PBE gives a sheet of HfSSe (P3m1) (1 layer) an E$_{vac}$ − E$_{CBM}$ of 5.00 eV.